At the DFT (PBE) level, the (11-20) surface of Ca2NCl (R-3m) (9.0 Å film) shows an IP of 2.22 eV.

At the AM05 level, the (11-20) surface of TlPb (R-3m) (5.1 Å film) (remark: doubtful: it includes the strain energy of another functional's geometry) shows a surface energy of 0.36 J/m².

At the DFT (PBE) level, a neutral Ga vacancy in B2 RuGa (Pm-3m) (32-atom cell) shows a density of electronic states g(E) within roughly 0.4 eV on either side of the Fermi level of 0.954 states/eV per atom.

According to PBE+D3(BJ), an isolated sheet of Hf1 Se6 Ta1 Zr1 (Cm) (2 layers) has a density of electronic states g(E) within roughly 0.2 eV on either side of the Fermi level of 0.322 states/eV per atom.